Compound & Space group & System & Method & Remark & ⁹¹Zr quadrupole coupling constant CQ [MHz] & Asymmetry of the EFG tensor \\
\hline
monoclinic ZrO2 & P21/c & Ca on Zr's site next to Cl on O's site, charge -2, spin 1/2, on the O site with 3 Zr at a mean 2.09 Å, about C1 symmetry, nucleus: Zr with 7 O at 2.07 to 2.29 Å, 3.11 Å from the atom with the most spin & HSE06 & not checked against measurements & 11.5 & 0.79 \\